{"formula": "VRuIrGa", "sg": "F-43m", "xc": "TM", "net spin moment [Bohr magnetons per atom]": 0.3}
{"formula": "Ca2IrNi", "sg": "R3m", "xc": "optB88-vdW", "net spin moment [Bohr magnetons per atom]": 0.0}
{"formula": "Ta3VC2Si2", "sg": "Pm", "xc": "r2SCAN meta-GGA", "a-axis length [angstrom]": 5.375, "unit cell dimension b [angstrom]": 3.146, "c-axis length [angstrom]": 6.445, "density [g/cm³]": 10.60, "nearest-neighbor distance averaged over all atoms [angstrom]": 2.209, "interaxial angle β in the conventional cell [deg]": 104.3}
{"formula": "MgZnSn2As4", "sg": "I-4", "case": "-1% biaxial strain in the (100) plane", "xc": "DFT-LDA", "cell volume per atom [Å³ per atom]": 26}
{"formula": "TiSnS4", "sg": "I-4", "xc": "PET-MAD-S 1.6+D3(BJ) (machine-learned potential)", "K0 [GPa]": 20}
{"formula": "Cs2HfF6", "sg": "P-3m1", "xc": "r2SCAN meta-GGA", "static dielectric constant ε0": 7}
{"formula": "Co3PtN", "sg": "Pm-3m", "xc": "r2SCAN meta-GGA", "cell volume per atom [Å³ per atom]": 11}
{"formula": "BeMgCd2Te2Se2", "sg": "Cmm2", "xc": "r2SCAN meta-GGA", "cell volume per atom [Å³ per atom]": 28}
{"formula": "Ga3AlP2As2", "sg": "Pmm2", "case": "at 1.5 GPa", "xc": "DFT-LDA", "cell volume per atom [Å³ per atom]": 21}
{"formula": "TiNiSb", "sg": "P63mc", "xc": "PET-OMat-S (machine-learned potential)", "formation energy [eV per atom]": -0.5}
{"formula": "Ti2AlSn", "sg": "I-4m2", "xc": "r2SCAN meta-GGA", "ab-plane ρ × λ [10⁻¹⁶ Ω m²]": 13.93, "ρλ product along [001] [10⁻¹⁶ Ω m²]": 16.65}
{"formula": "HfTaCu", "sg": "P4/mmm", "xc": "HSE06 hybrid DFT", "formation energy [eV per atom]": 0.0}
{"formula": "AgCuZn2", "sg": "I4/mmm", "xc": "r²SCAN+D3(BJ)-ATM", "ab-plane ρ × λ [10⁻¹⁶ Ω m²]": 7.646, "ρλ product along [001] [10⁻¹⁶ Ω m²]": 7.458}
{"formula": "IrCu3", "sg": "Pm-3m", "xc": "DFT (PBEsol)", "mean Fermi speed [10⁵ m/s]": 3.672, "shear modulus (VRH average) [GPa]": 66.65, "Hill-averaged Young's modulus [GPa]": 181.5, "elastic stiffness c11 [GPa]": 257.0, "elastic stiffness c12 [GPa]": 199.4, "elastic stiffness c44 [GPa]": 115.6}
{"formula": "BaYSb", "sg": "P4/nmm", "case": "on the lattice of BaCaSb", "xc": "HSE12s+SOC", "calculated E_gap [eV]": 0.0}
{"formula": "Y6Sb3AsSe2", "sg": "C2", "xc": "DFT (PBEsol)", "polycrystalline longitudinal sound velocity [km/s]": 4.708, "polycrystalline shear wave velocity [km/s]": 2.736, "elastic Debye temperature θD [K]": 305.1}